We ran transition-state theory on rev-vdW-DF2//r²SCAN+rVV10 (no better than guessing on published processes) on the initial uptake of dicarbonyl(methylcyclopentadienyl)(nitrosyl)molybdenum after the inhibitor (dimethylamino)trimethylsilane (100 Pa; a full layer wherever it stays) on bare W(110) surface versus an amorphous Si₃N₄ surface with 4.3 NH₂ per nm² and 4.3 NH per nm² (precursor pressure of 10 Pa) (remark: this method missed its lab check on sticking probabilities; first steps on ideal surfaces, not a film's selectivity; one patch of a glass that a learned potential made; the slab has a lower form; this approach missed its lab check on selectivity; uptake on W(110) is rough) and found that its log10 of the ratio of the uptake rate on W(110) to that on Si₃N₄ at 150 °C is 2.9, its log10 of the ratio of the uptake rate on W(110) to that on Si₃N₄ at 250 °C is 2.3 and its log10 of the ratio of the uptake rate on W(110) to that on Si₃N₄ at 350 °C is 1.9.